r2SCAN+rVV10 predicts that a lead-on-tin substitution in α-SnO has a net atomic charge of Pb from Bader analysis, defect charge state 0 of 1.22 e. r²SCAN gives a lead-on-silicon substitution in zinc-blende GeSi (space group F-43m, cubic) a net atomic charge of Pb from Bader analysis, defect charge state 0 of 0.09 e. r²SCAN predicts that a lead-on-zirconium substitution in polar orthorhombic ZrO2 has a net atomic charge of Pb from Bader analysis, defect charge state 0 of 2.23 e and a net atomic charge of Pb from Bader analysis, defect charge state -2 of 1.44 e. r²SCAN gives Pb on Ga's site in zinc-blende GaAs (space group F-43m) a net atomic charge of Pb from Bader analysis, defect charge state +1 of 0.60 e and a net atomic charge of Pb from Bader analysis, defect charge state 0 of 0.57 e. r2SCAN+rVV10 gives a lead-on-germanium substitution in α-GeTe a net atomic charge of Pb from Bader analysis, defect charge state 0 of 0.64 e. r²SCAN predicts that a lead-on-zirconium substitution in HfZrO4 (space group P-1, triclinic) (alloy with an ordered atomic arrangement) has a net atomic charge of Pb from Bader analysis, defect charge state 0 of 2.23 e and a net atomic charge of Pb from Bader analysis, defect charge state -2 of 1.42 e.